Computed values

| compound | symmetry | system | method | remark | result |
|---|---|---|---|---|---|
| Ru4PtPd4Co4 | I4/m, #87 | - | BEEF-vdW | - | electronic density of states near the Fermi level (within about 0.4 eV) 1.295 states/eV per atom; spin polarisation in the vicinity of the Fermi level -27.99 %; max. atomic spin moment ms 1.617 μB |
| Ni2MnSb | P4/mmm | - | PBEsol | - | electronic density of states near the Fermi level (within about 0.4 eV) 0.708 states/eV per atom; spin polarisation in the vicinity of the Fermi level 0.74 %; max. atomic spin moment ms 3.338 μB; energy difference ΔE with respect to the Fm-3m ordered configuration 116.5 meV atom⁻¹ |
| La6GdSe8 | Fm-3m | - | PBEsol | doubtful | electronic density of states near the Fermi level (within about 0.4 eV) 0.833 states/eV per atom |
| Cu2ZnGeS4 (copper zinc germanium sulfide) | Ama2, #40 | biaxially strained by -1.5% in the (100) plane | PBEsol | - | electronic density of states near the Fermi level (within about 0.4 eV) 0.319 states/eV per atom; strain energy 2.517 meV atom⁻¹; mean biaxial stress (tension positive) -1.352 GPa |
| GaIn3PdSr | Cm, #8 | -0.5% strain applied along the [010] axis | HSE06 | - | electronic density of states near the Fermi level (within about 0.4 eV) 0.330 states/eV per atom; strain energy 0.165 meV atom⁻¹; uniaxial normal stress (compression negative) -0.399 GPa |
| CoBa2PO6 | Fm-3m, #225 | ferromagnetic | PBEsol | - | electronic density of states near the Fermi level (within about 0.4 eV) 0.402 states/eV per atom; spin polarisation in the vicinity of the Fermi level -86.77 %; max. atomic spin moment ms 2.768 μB |
| W2Al2O7 | C2/m, #12 | at 2.5 GPa | r2SCAN | - | electronic density of states near the Fermi level (within about 0.4 eV) 0.227 states/eV per atom |
| Sb6GaP4As3 | R3m, #160 | cell parameters taken from In6GaP4As3 | r2SCAN | - | electronic density of states near the Fermi level (within about 0.4 eV) 0.466 states/eV per atom |
| Y2Hf3TiRh6 | I4mm | - | r2SCAN | - | electronic density of states near the Fermi level (within about 0.4 eV) 0.686 states/eV per atom |
| Sn2InFe3 | P6/mmm, #191 | at 4 GPa | PBEsol | - | electronic density of states near the Fermi level (within about 0.4 eV) 0.594 states/eV per atom; max. atomic spin moment ms 1.811 μB |
| Sn4CuAuNi2 | P312, #149 | - | r2SCAN | - | electronic density of states near the Fermi level (within about 0.4 eV) 0.409 states/eV per atom; energy difference ΔE with respect to the P-3m1 ordered configuration 9.815 meV atom⁻¹ |
| PbGaMg4 | Imma, #74 | - | r2SCAN | - | electronic density of states near the Fermi level (within about 0.4 eV) 0.339 states/eV per atom; energy difference ΔE with respect to the P4/mmm ordered configuration -0.857 meV atom⁻¹ |
| CuCo7Nb3Ti | R3m, #160 | - | PBEsol | - | electronic density of states near the Fermi level (within about 0.4 eV) 1.428 states/eV per atom |
| Bi2Ti | Pnma, #62 | - | BEEF-vdW | - | electronic density of states near the Fermi level (within about 0.4 eV) 0.677 states/eV per atom |
| Ni5CoFe6 | P2/m, #10 | - | PBEsol | - | electronic density of states near the Fermi level (within about 0.4 eV) 0.950 states/eV per atom; spin polarisation in the vicinity of the Fermi level -23.28 %; max. atomic spin moment ms 2.543 μB |
| TaNbWMo | Imm2 | - | r2SCAN | - | electronic density of states near the Fermi level (within about 0.4 eV) 0.726 states/eV per atom; energy difference ΔE with respect to the P4mm ordered configuration 0.878 meV atom⁻¹ |